Calculated properties

When an O atom (bonded to 1 In, 1 Ga and 1 Zn; 3.32 Å from the defect) at interstitial H (charge -1; as a hydroxyl; nearest metals Zn at 2.4 Å, Ga at 2.5 Å, Ga at 2.5 Å, In at 2.7 Å and Zn at 3.2 Å) in amorphous InGaZnO4 is calculated with DFT (r2SCAN) (remark: such values missed their lab check; a learned potential made the glass; metals trap two of the electrons, and in HSE06 such forms are almost never as stable as charge +1; includes a lasting rearrangement of the glass), the quadrupole coupling C_Q of ¹⁷O is 4.66 MHz and the field-gradient asymmetry η is 0.30.